Simulation summary

We ran r²SCAN on an O atom (bonded to 2 Ga and 2 Zn; to 2 Ga and 1 Zn without the defect; 3.27 Å from the defect) at an O vacancy (charge 0; the missing O was bonded to 2 Ga and 2 Zn; nearest metals Ga at 1.5 Å, Ga at 1.6 Å, Zn at 2.5 Å, Zn at 2.8 Å and Zn at 3.3 Å) in In-Ga-Zn oxide (amorphous, 1:1:4 metal atomic ratio) (remark: not checked against measurements; a learned potential made the glass; includes a lasting rearrangement of the glass; with the core hole its sign may differ) and found that its initial-state O 1s binding energy relative to the average for oxygen in the defect-free film is 0.27 eV and its initial-state contribution to the O 1s binding energy shift, referenced to the same atom with no defect present is -0.10 eV.

We ran r²SCAN on an O vacancy near the interface of orthorhombic HfO2(100) on amorphous SiO2 (within a-SiO2, 3.0 Å beyond interface 1, first shell of 2 Si) (remark: one site in one model; the same calculation in HSE06 missed its lab check) and found that its Fermi energy, from the orthorhombic HfO2 VBM, at which charge states +2 and 0 are equally stable is 1.45 eV.

We ran PBEsol on the band of the Hf-O stretch of O bonded to three Hf and Mo (mixed with the Hf-O stretch of O bonded to Hf and Mo; Mo-O stretch of O bonded to three Hf and Mo; one mode per cell) at the reacting site before the step O-H* + O-MoO2Cl* → (O)2MoO2* + HCl (earlier: MoO2Cl2 binds at O-H and loses Cl as HCl) on hydroxylated monoclinic HfO2(-111) slab carrying 2.3 bridging and 2.3 terminal OH groups per square nanometer (lateral cell size 1.3 nm²) (remark: other bonds also changed, which the equation doesn't show) and found that its avg. bond length (stretching bonds) is 2.169 Å.

When F impurity at the Sigma 11 (113) symmetric tilt boundary about [1-10] in fcc Al (one impurity atom per 0.93 nm²) is calculated with RPBE (remark: the same calculation in r2SCAN missed its lab check), the segregation energy from its most stable form, off the lattice sites beside an empty Al site, in bulk Al (negative if bound) (most stable site) is -0.45 eV.

We ran r²SCAN+rVV10 on a gain peak (mostly the symmetric Ge-H stretch of GeH3 bonded to Si) in the infrared difference spectrum (after less before, reacting groups only, field normal to the surface, 20 cm-1 line width) of the step Ge2H6(g) → GeH3* + GeH3* (at two neighbouring top atoms (bare Si and bare Si)) on otherwise H-covered Si(111) (1.2 nm² cell) (remark: not checked against measurements; the product may have lower forms) and found that its IR band strength gained per cell, quoted for a single line with the same peak height is 53 km/mol.

We ran DD-PBE0 on HSE06 geometries on Mn on Ga's site in wurtzite GaN [P63mc] (charge +1, spin 3/2, about Cs symmetry, nucleus: Ga with 4 N at 1.93 to 2.00 Å, 3.21 Å from the atom with the most spin, mean of 2 alike) and found that its ⁶⁹Ga quadrupole coupling constant is 15.9 MHz and its Voronoi atomic spin population ρ is 0.011 electrons.

We ran r²SCAN+rVV10 on a free-standing (001) film of 6 cation layers cut from monoclinic (P21/c) HfO2 (2×1 cell, bare, doped with 2 Al for Hf and 1 O vacancy per 53 Å² cell, dopants in the second cation layer) (remark: not checked against measurements) and found that its average bond-vector distortion on doping, cation layer 1 counted from the dopant side is 1.11 Å, its average bond-vector distortion on doping, cation layer 2 counted from the dopant side is 0.67 Å, its average bond-vector distortion on doping, cation layer 3 counted from the dopant side is 0.11 Å, its average bond-vector distortion on doping, cation layer 4 counted from the dopant side is 0.04 Å, its average bond-vector distortion on doping, cation layer 5 counted from the dopant side is 0.02 Å and its average bond-vector distortion on doping, cation layer 6 counted from the dopant side is 0.01 Å.

We ran harmonic transition-state theory on r²SCAN+rVV10//rev-vdW-DF2 on the surface reaction CH2CH2C(O)CHCCCH_ads → CH2CH2CO_ads + CHCCCH_ads over Ir(100) (remark: the same calculation in rev-vdW-DF2 missed its lab check on barriers; close to its periodic image, so may depend on the cell's size; the barrier may be too low, as DFT didn't follow the whole path) and found that its log10 of the forward rate coefficient in s⁻¹ at 200 °C is 5.9, its log10 of the forward rate coefficient in s⁻¹ at 300 °C is 7.1, its log10 of the forward rate coefficient in s⁻¹ at 400 °C is 8.0 and its log10 of the reverse rate constant in s⁻¹ at 300 °C, per site at unit coverages is 1.6.